Calculations on the etch step *InF + HF(g) → *InF-F + H (on 1 O) (HF splitting its H-F bond; once the site has reacted with 1 HF) on bare bixbyite In2O3(111) (1.78 nm² cell) with r2SCAN+rVV10 yield a length of the new indium–fluorine bond in the reaction product of 2.04 Å.